Simulation summary

- TaMgLaSrO6 (Pc, no. 7), v_O center, 2a site at (0.0, 0.48, 0.79): r2SCAN with HSE06 band edges (1-/2-) thermodynamic transition level below the conduction band edge 0.13 eV
- orthorhombic calcium zirconate, Nb_Zr center, under the most favorable growth conditions for the defect: r2SCAN with HSE06 band edges (remark: further charges may be stable) midgap formation energy -1.15 eV
- ScCu2YO2Se2 (P4mm, no. 99): r2SCAN with spin–orbit coupling (remark: The undoped crystal's own electrons and holes change the coefficient by 10 μV/K or more up to 10¹⁸ per cm³ at 900 K, and the second set's often at heavier doping and lower temperature too. Those values hang on the gap, and on giving electrons and holes the same relaxation time. r2SCAN usually makes a gap too narrow. HSE06 gives these bands a gap of 2.10 eV) 600 K thermoelectric power (TEP) without doping 110 μV/K
- γ-tungsten trioxide, Mo_W center, Wyckoff 4e, fractional coordinates (0.47, 0.53, 0.72), defect formation energy minimized over allowed chemical potentials: r2SCAN with HSE06 band edges ΔEf(q = +2) with the Fermi energy at the VBM -1.29 eV, ΔEf(q = 0) with the Fermi energy at the VBM 0.05 eV, ΔEf(q = -1) with the Fermi energy at the VBM 3.26 eV, ΔEf(q = -2) with the Fermi energy at the VBM 6.46 eV
- CuMnFe4O8 (F-43m): r2SCAN+U electronic DOS g(EF) 0.07 per eV per atom, bare electronic specific heat coefficient γ 2.4 mJ/(mol K²)
- IrZr2 (Pnma, no. 62), Ir-193 Mossbauer data: DFT (r2SCAN) Ir Mössbauer ΔEQ 2.28 mm/s, electric field gradient Vzz at Ir 14.7 ×10²¹ V/m², iridium electric field gradient (EFG) asymmetry parameter 0.14
- PaCr2Li2O7 (Cm, no. 8): r2SCAN+U magnetization 0.44 T
- TmIr2 (Fd-3m): DFT (r2SCAN) electric field gradient Vzz at Ir -22.3 ×10²¹ V/m², iridium electric field gradient (EFG) asymmetry parameter 0.00, absolute value of the nuclear quadrupole coupling constant of iridium 440 MHz, highest Ir NQR frequency 220 MHz
- C28H20Fe2N4O20Sr (P-1, no. 2): r2SCAN with spin–orbit coupling μ_orb of Fe (spins ∥ [1 −0.42 −0.61]) 0.016 μ_B, μ_orb of Fe (spins ∥ [−0.14 1 −0.73]) 0.016 μ_B
- ordered Mg0.25Zn0.75O (Cm, no. 8), Zn_i center, under the most favorable growth conditions for the defect: r2SCAN with HSE06 band edges (remark: further charges may be stable) ΔEf(q = +1) with the Fermi energy at the VBM 0.83 eV
- Hg3CsF9 (P6/mmm, no. 191): DFT (r2SCAN) absolute value of the nuclear quadrupole coupling constant of mercury 55.1 MHz, highest Hg NQR frequency 31.3 MHz
- Ca2MnB2O6 (P-1, no. 2): r2SCAN with spin–orbit coupling μ_orb of Mn (spins ∥ [−0.15 0.46 1]) 0.002 μ_B, μ_orb of Mn (spins ∥ [0.91 1 0.26]) 0.002 μ_B
- AuBa2Ge (P21/m, no. 11), Au-197 Mossbauer data: DFT (r2SCAN) Au Mössbauer ΔEQ 4.86 mm/s, electric field gradient Vzz at Au 41.3 ×10²¹ V/m², gold electric field gradient (EFG) asymmetry parameter 0.83
- Al2ZnCa8 (C2/m, no. 12): DFT (r2SCAN) average volume per atom 32.1 Å³ per atom
- ML BiOBr/Au (111) interface: r2SCAN+rVV10 with HSE06 band edges (remark: this method failed a lab check: a barrier's change between two contacts, against spectra) Schottky barrier to the conduction band -0.153 eV
- AuY2 (Cmc21, no. 36): DFT (r2SCAN) electric field gradient Vzz at Au 19.7 ×10²¹ V/m², gold electric field gradient (EFG) asymmetry parameter 0.68, absolute value of the nuclear quadrupole coupling constant of gold 260 MHz, highest Au NQR frequency 140 MHz